DFT results

Crystal & Case & Theory & Remark & Result \\
\hline
amorphous oxide with a metal composition of In:Ga:Zn = 1:2:1 & Ga atom (bonded to 4 O; 2.99 Å from the defect) at an O vacancy holding one H (charge +1; as H on metal; the missing O was bonded to 2 In and 1 Ga; nearest metals In at 2.0 Å, In at 2.1 Å, Ga at 3.0 Å, In at 3.3 Å and Zn at 3.3 Å) & r2SCAN meta-GGA & such values missed their lab check; a learned potential made the glass & ⁷¹Ga quadrupolar coupling constant C_Q 45.8 MHz; electric field gradient asymmetry parameter 0.57 \\
amorphous InGaZnO4 of low density (4.75 g/cm³) & Ga atom (bonded to 4 O; 3.65 Å from the defect) at interstitial H (charge -1; as H on metal; nearest metals In at 1.8 Å, Ga at 2.7 Å, Zn at 2.8 Å, Ga at 3.1 Å and In at 3.3 Å) & r2SCAN meta-GGA & such values missed their lab check; a learned potential made the glass; usually not the lowest form at this charge & ⁷¹Ga quadrupolar coupling constant C_Q 24.8 MHz; electric field gradient asymmetry parameter 0.85 \\
amorphous In-Ga-Zn oxide (In:Ga:Zn = 2:1:2) & Ga atom (bonded to 5 O; 2.33 Å from the defect) at interstitial H (charge -1; as a hydroxyl; nearest metals Ga at 2.3 Å, In at 2.4 Å, In at 2.6 Å, Zn at 2.7 Å and In at 2.9 Å) & HSE06 on r²SCAN geometries & such values missed their lab check; a learned potential made the glass; metals trap two of the electrons, and in HSE06 such forms are almost never as stable as charge +1 & ⁷¹Ga quadrupolar coupling constant C_Q -40.2 MHz \\
amorphous In-Ga-Zn oxide (In:Ga:Zn = 2:1:1) & Ga atom (bonded to 4 O at 1.82 to 1.88 Å), defect-free, quenched sample 7 & r2SCAN meta-GGA & such values missed their lab check; a learned potential made the glass & ⁷¹Ga quadrupolar coupling constant C_Q 10.9 MHz; electric field gradient asymmetry parameter 0.70 \\
amorphous oxide with a metal composition of In:Ga:Zn = 1:3:2 & Ga atom (bonded to 4 O; 1.99 Å from the defect) at an O vacancy holding one H (charge +1; as H on metal; the missing O was bonded to 3 Ga; nearest metals Ga at 1.7 Å, Ga at 1.9 Å, Ga at 2.0 Å, Zn at 3.5 Å and Zn at 3.5 Å) & HSE06 on r²SCAN geometries & such values missed their lab check; a learned potential made the glass & ⁷¹Ga quadrupolar coupling constant C_Q 28.9 MHz \\
amorphous oxide with a metal composition of In:Ga:Zn = 1:3:6 & Ga atom (bonded to 4 O at 1.83 to 1.86 Å), quenched, defect-free, sample ID 4 & r²SCAN with semicore states & such values missed their lab check; a learned potential made the glass & ⁷¹Ga quadrupolar coupling constant C_Q 20.0 MHz \\
amorphous In-Ga oxide (In:Ga = 1:1) & Ga atom (bonded to 4 O at 1.84 to 1.89 Å), defect-free, quenched sample 2 & r²SCAN with semicore states & such values missed their lab check; a learned potential made the glass & ⁷¹Ga quadrupolar coupling constant C_Q 11.1 MHz \\
amorphous oxide with a metal composition of In:Ga:Zn = 3:1:2 & Ga atom (bonded to 4 O; to 5 O without the defect; 2.40 Å from the defect) at an O vacancy (charge +2; the missing O was bonded to 2 In, 1 Ga and 1 Zn; nearest metals In at 2.1 Å, In at 2.3 Å, Ga at 2.4 Å, Zn at 2.9 Å and Ga at 3.3 Å) & LAK on r²SCAN geometries & such values missed their lab check; a learned potential made the glass; includes a lasting rearrangement of the glass & ⁷¹Ga quadrupolar coupling constant C_Q 12.2 MHz \\
a-GaZnO (Ga:Zn = 5:1) & Ga atom (neighbours O at 1.85, 1.86 and 1.88 Å; H at 1.69 and 1.76 Å; nearest metal Ga at 2.86 Å; 1.64 Å from the defect) at an O vacancy holding two H (charge 0; as two H on metals; the missing O was bonded to 3 Ga; nearest metals Ga at 1.6 Å, Ga at 2.0 Å, Ga at 2.1 Å, Ga at 3.5 Å and Ga at 3.5 Å) & LAK on r²SCAN geometries & such values missed their lab check; a learned potential made the glass & ⁷¹Ga quadrupolar coupling constant C_Q -11.2 MHz; electric field gradient asymmetry parameter 0.54 \\
a-GaZnO (Ga:Zn = 1:1) & Ga atom (bonded to 4 O at 1.81 to 1.96 Å), quenched, defect-free, sample ID 1 & LAK on r²SCAN geometries & such values missed their lab check; a learned potential made the glass & ⁷¹Ga quadrupolar coupling constant C_Q 24.7 MHz \\
amorphous form of Ga2O3 & Ga atom (bonded to 5 O at 1.83 to 2.26 Å), quenched, defect-free, sample ID 4 & r²SCAN with semicore states & such values missed their lab check; a learned potential made the glass & ⁷¹Ga quadrupolar coupling constant C_Q -18.5 MHz \\
a-InGaO (In:Ga = 1:2) & Ga atom (bonded to 4 O; 3.07 Å from the defect) at an O vacancy holding two H (charge 0; as two H on metals; the missing O was bonded to 4 Ga; nearest metals Ga at 1.6 Å, Ga at 2.1 Å, Ga at 2.3 Å, Ga at 2.3 Å and Ga at 3.2 Å) & LAK on r²SCAN geometries & such values missed their lab check; a learned potential made the glass & ⁷¹Ga quadrupolar coupling constant C_Q -18.0 MHz \\
amorphous In-Ga-Zn oxide (In:Ga:Zn = 2:2:1) & Ga atom (bonded to 4 O at 1.82 to 1.86 Å), defect-free, quenched sample 6 & HSE06 on r²SCAN geometries & such values missed their lab check; a learned potential made the glass & ⁷¹Ga quadrupolar coupling constant C_Q -18.1 MHz \\
a-InGaO (In:Ga = 3:1) & Ga atom (bonded to 4 O; 2.82 Å from the defect) at an O vacancy holding two H (charge 0; as two H on metals; the missing O was bonded to 1 In and 2 Ga; nearest metals Ga at 1.8 Å, In at 2.2 Å, Ga at 2.5 Å, Ga at 2.9 Å and Ga at 3.5 Å) & HSE06 on r²SCAN geometries & such values missed their lab check; a learned potential made the glass; the sign means little, as η is near 1 & ⁷¹Ga quadrupolar coupling constant C_Q -10.5 MHz \\
a-GaZnO (Ga:Zn = 1:2) & Ga atom (bonded to 4 O; 3.76 Å from the defect) at an O vacancy (charge +2; the missing O was bonded to 1 Ga and 2 Zn; nearest metals Zn at 2.1 Å, Ga at 2.5 Å, Zn at 2.5 Å, Ga at 2.6 Å and Ga at 3.7 Å) & LAK on r²SCAN geometries & such values missed their lab check; a learned potential made the glass & ⁷¹Ga quadrupolar coupling constant C_Q 8.6 MHz \\
amorphous oxide with a metal composition of In:Ga:Zn = 10:1:1 & Ga atom (bonded to 4 O; 3.70 Å from the defect) at interstitial H (charge -1; as H on metal; nearest metals In at 1.8 Å, In at 2.1 Å, In at 2.9 Å, In at 2.9 Å and In at 3.2 Å) & r2SCAN meta-GGA & such values missed their lab check; a learned potential made the glass; usually not the lowest form at this charge & ⁷¹Ga quadrupolar coupling constant C_Q -9.9 MHz; electric field gradient asymmetry parameter 0.21 \\